Computed values

DFT (r2SCAN) predicts that the (0 1 0) surface of Sc3GeSe2 (space group Immm, orthorhombic) has an electron work function of 3.3 eV.

DFT (r2SCAN) predicts that the (2 1 1) surface of Mo6IrGe (space group Pm-3, cubic) has an electron work function of 4.3 eV.

DFT (r2SCAN) gives the (0 2 1) surface of ZrRuSi2 (space group Cmcm, orthorhombic) an electron work function of 4.5 eV.

r²SCAN+rVV10 predicts that the (0 1 1) surface of Ba3Ir (space group Cmcm, orthorhombic) has an electron work function of 2.4 eV.

DFT (r2SCAN) predicts that the (1 3 0) surface of Sc2NbC3 (space group Immm, orthorhombic) has an electron work function of 4.5 eV.

DFT (r2SCAN) gives the (1 0 1) surface of BaCu4Al4 (space group I4/mmm, tetragonal) an electron work function of 4.2 eV.

DFT (r2SCAN) predicts that the (0 0 1) surface of rutile-type chromium(IV) oxide has an electron work function of 7.1 eV.

DFT-PBEsol gives the (105) surface of YCo2B2 (space group I4/mmm) (no spin) an electron work function of 3.4 eV.

DFT (r2SCAN) gives the (0001) surface of Li5Cu2Ge2 (space group P-3m1) an electron work function of 2.7 eV.

DFT (r2SCAN) gives the (3 1 1) surface of TiTaRe2 (space group Fm-3m, cubic) an electron work function of 4.0 eV.

DFT (r2SCAN) predicts that the (11-23) surface of Ni3GeO8 (space group R-3m, rhombohedral) (no spin) has an electron work function of 6.7 eV.

DFT (r2SCAN) gives the (1 0 1) surface of monoclinic trinickel tetraselenide an electron work function of 5.3 eV.

DFT (r2SCAN) gives the (3 1 1) surface of LaLuWB6 (space group Pbam, orthorhombic) an electron work function of 3.4 eV.

r²SCAN+rVV10 predicts that the (01-18) surface of NaSc3S4 (space group R-3m) has an electron work function of 3.0 eV.

DFT (r2SCAN) gives the (3 1 1) surface of FeCoB (space group Fmmm, orthorhombic) an electron work function of 4.9 eV.

DFT (r2SCAN) gives the (1 0 1) surface of MnFeGe2 (space group P2_1, monoclinic) an electron work function of 4.7 eV.

DFT (r2SCAN) gives the (3 3 1) surface of ScHfAu2 (space group Fm-3m, cubic) an electron work function of 3.6 eV.

DFT (r2SCAN) gives the (010) surface of Sc5As4S (space group Immm) an electron work function of 3.7 eV.

DFT (r2SCAN) gives the (411) surface of Mg5In2Ga (space group I4/mcm) an electron work function of 3.8 eV.

DFT (r2SCAN) predicts that the (0 0 1) surface of KSr3Ti2Ta2O12 (space group P4/mmm, tetragonal) (another cut) has an electron work function of 1.2 eV.

r²SCAN+D3 predicts that the (10-10) surface of Ba3C (space group P6_3/mcm, hexagonal) has an electron work function of 2.3 eV.

r²SCAN+rVV10 predicts that the (2 1 3) surface of Mo2Tc (space group I4/mmm, tetragonal) has an electron work function of 4.3 eV.

DFT (r2SCAN) predicts that the (3 1 0) surface of ScHf4C5 (space group I4/m, tetragonal) has an electron work function of 4.5 eV.

DFT-PBEsol predicts that the (0001) surface of CrTc2C2 (space group P6_3/mmc, hexagonal) (no spin) has an electron work function of 4.4 eV.